interstitial oxygen near the interface between amorphous Al2O3 and the underlying amorphous SiO2, 3.4 Å into the amorphous Al2O3 from interface 1, bonded to 1 O + 1 Si at charge +1, bonded to 2 Si at charge -2 / HSE06 (remark: one site in one model; a metastable level; includes a wider rearrangement of the stack; the defect moves or rebonds away from this site; not converged with the cell's size; an unsure charge correction; its depth differs with its charge; this method missed its lab check; includes rebonding) / vertical defect level above the valence band edge of amorphous Al2O3, charge state -1 to -2: 5.07 eV / lattice relaxation energy following the vertical -1 → -2 transition: 4.91 eV / total mass-weighted displacement, -1/-2: 24.4 amu^½ Å